First-principles data

Crystal, Space group, System, Theory, Remark, Result
NbMo3S3Se5, Cm, "neutral Se vacancy (site 5 of 5), 24-atom cell", DFT (r2SCAN), -, density of states within about 0.4 eV of the Fermi level 0.385 states/eV per atom
thortveitite-type Ge2O7Sc2, -, "Sn-on-Ge substitution, 1 of 6 replaced", MS-B86bl, doubtful: it includes the strain energy of another functional's geometry, substitution energy 1.26 eV
FeHfIrTi, No. 216, "(110)-oriented surface, 8.8 Å thick", DFT (PBEsol), -, calculated band gap 0.00 eV
NdTiGe, P4/nmm, "(001) surface, 7.8 Å film", DFT (PBEsol), -, work function 2.45 eV